DFT results

In the lab, TeO2 (α, P41212) shows an optical gap of 3.75 eV. Within TASK, γ-TeO2 (space group #19) is found to have a calculated widest gap near the Fermi level of 4.190 eV and a calculated gap between filled and empty levels of 4.190 eV. Within r2SCAN meta-GGA, Co2PdPtNi8 (space group #12) is found to have a calculated band gap of 0.00 eV. Within DFT (PBEsol), CsRbH2Br2Cl2 (space group #5) is found to have a mean electron effective mass of 0.38 m_e. The (110) surface of LaYInGa (space group P4mm) (10.4 Å film) was studied in r2SCAN meta-GGA, where its surface energy equals 0.94 J/m2. The V_Se^{0} defect in Ba2CdSe2F2 (space group #115) (28-atom supercell, referenced to the pure elements) was studied in vdW-DF (remark: doubtful: it includes the strain energy of another functional's geometry), where its formation energy equals 2.78 eV. Ag5F3Br2(100) (space group #12) (15.4 Å thick) was studied in HSEsol+SOC, where its calculated smallest direct gap equals 1.102 eV. La2Rh2In3(100) (space group #12) (14.1 Å thick) was studied in HSE06 hybrid DFT, where its calculated band gap equals 0.00 eV. A neutral B vacancy (site 2 of 2) in Ga3B2P5 (space group R3m) (30-atom cell) was studied in r2SCAN meta-GGA, where its mean outward shift of the defect site's first shell of neighbours equals -0.241 Å and its largest shift of a host atom equals 1.589 Å. Li3NbO4(110) (space group #31) (8.5 Å thick) was studied in HISS, where its ionization energy equals 8.19 eV. BaPtGa2(11-20) (space group #166) (8.6 Å thick) was studied in r²SCAN+SOC, where its surface energy equals 0.86 J/m2. The N_Se defect (site 5 of 7) in W3ReSSe7 (space group #6) (7.14% N doping) was studied in r²SCAN+rVV10, where its density of states within about 0.4 eV of the Fermi level equals 0.163 states/eV per atom, its spin polarisation near the Fermi level equals 10.60 % and its largest spin moment on one atom equals 0.182 μB. Y2InSn2(100) (space group #127) (3.9 Å thick) was studied in HISS, where its work function equals 4.74 eV. Within r2SCAN meta-GGA, Sb2OS2(110) (space group #36) (14.8 Å thick) is found to have a calculated smallest direct gap of 1.851 eV. Within DFT (PBEsol), AcCuTeO6 (space group P312) is found to have a shear modulus (Hill average) of 49.34 GPa, a Young's modulus (Hill average) of 131.2 GPa, an elastic constant C11 of 212.0 GPa, an elastic constant C12 of 107.4 GPa, an elastic constant C13 of 88.96 GPa and an elastic constant C33 of 173.6 GPa. Within MACE-MPA-0 (machine-learned potential), the La_Y defect in Y2FePt3Si4 (space group #21) (1-in-6 replacement) is found to have a substitution energy of 0.09 eV. Within r2SCAN meta-GGA, MgCo6Zn6 (space group #71) is found to have a density of states within about 0.4 eV of the Fermi level of 0.447 states/eV per atom, a spin polarisation near the Fermi level of -25.36 % and a largest spin moment on one atom of 1.659 μB. A neutral O vacancy (site 1 of 2) in WPO4F (space group C2/c) (28-atom cell) was studied in r2SCAN meta-GGA, where its density of states within about 0.4 eV of the Fermi level equals 0.446 states/eV per atom. Within r²SCAN+rVV10, ZrTiWTe6 (space group #149) (remark: doubtful: two programs disagree under rev-vdW-DF2) is found to have a lattice constant c of 6.807 Å. Within SCAN+rVV10, Mg4Zn3CdTe8 (space group C2) (remark: doubtful: it includes the strain energy of another functional's geometry) is found to have a formation energy of -0.69 eV/atom. Within r2SCAN meta-GGA, the Au_Cu defect in Y2PdCuAl4 (space group #38) (1-in-4 replacement) is found to have a density of states within about 0.4 eV of the Fermi level of 0.299 states/eV per atom. The Ni_Mn defect in tetragonal MnN (1-in-16 replacement) was studied in r2SCAN meta-GGA, where its lattice constant a equals 2.969 Å, its lattice constant c equals 4.154 Å, its mean distance from the doped site to its 6 nearest neighbours equals 2.126 Å and its change in volume per atom equals -0.518 %. Within HSE06 hybrid DFT, the V_Te^{0} defect (site 4 of 5) in MgCd5STe5 (space group #156) (36-atom supercell, referenced to the pure elements) (remark: doubtful: it includes the strain energy of another functional's geometry) is found to have a formation energy of 3.02 eV. Ta3WMo(100) (space group #12) (13.1 Å thick) was studied in BEEF-vdW, where its work function equals 4.16 eV. Within r2SCAN meta-GGA, Mn substituting for Cr in CrRh7 (space group Fm-3m) (1 in 4) is found to have a density of states within about 0.4 eV of the Fermi level of 1.096 states/eV per atom, a spin polarisation near the Fermi level of 16.35 % and a largest spin moment on one atom of 4.026 μB. The (10-10) surface of Mg3Y3Au2Ga (space group P-62m) (19.7 Å film) was studied in r2SCAN meta-GGA, where its mean distance to the nearest neighbour equals 2.872 Å, its distance between the film's outermost nuclei equals 18.30 Å and its shortest distance between two atoms equals 2.744 Å. Within HSE06 hybrid DFT, the N_O defect in ZrTi2PdO (space group #140) (1-in-6 replacement) is found to have a density of states within about 0.4 eV of the Fermi level of 0.554 states/eV per atom. TiTa(100) (space group #65) (4.6 Å thick) was studied in HSE12 (remark: doubtful: it includes the strain energy of another functional's geometry), where its surface energy equals 2.35 J/m2. A free-standing 2D crystal of InPbClI2 (space group #63) (layer count 3) was studied in DFT (PBEsol), where its ionization energy equals 5.38 eV. UPtIn (space group #189) was studied in DFT-LDA, where its density of states within about 0.2 eV of the Fermi level equals 2.320 states/eV per atom, its spin polarisation near the Fermi level equals 81.26 % and its largest spin moment on one atom equals 1.885 μB. When SnS2 (P-3m1) is measured, the band gap is 2.31 eV. Within HSE06@PBE, berndtite (SnS2) (space group #164) is found to have a calculated band gap of 2.29 eV. Within DFT-LDA, NbPtGe (space group #187) is found to have a density of states within about 0.4 eV of the Fermi level of 0.683 states/eV per atom. Within TM, the (110) surface of Ti2WNi (space group P4/mmm) (8.8 Å film) is found to have a work function of 4.52 eV.